First-principles data

According to r2SCAN+rVV10, the reaction O-H* + GaMe2Cl → O-GaMeCl* + CH4 (first ligand exchange) on hydroxylated (010) surface of β-Ga₂O₃ with terminal and bridging OH densities of 5.8 and 5.8 nm⁻², respectively (surface cell area 1.37 nm²) has a net Bader charge of the reacting H atom at the saddle point of 0.43 e, a net Bader charge of the reacting Ga atom at the saddle point of 1.64 e and a net Bader charge of the reacting C atom at the saddle point of -0.47 e. At the r2SCAN+rVV10 level, the etch step *OH + *OH → *O + H2O(g) (H2O forming from OH and a neighbouring OH; once the site has reacted with 2 HCl) on bare GeO₂ rutile (110) (1.07 nm² supercell) (remark: sensitive to the slab's thickness; charges from the smooth valence density) shows a net Bader charge on the H atom involved in the reaction at the transition state of 0.64 e.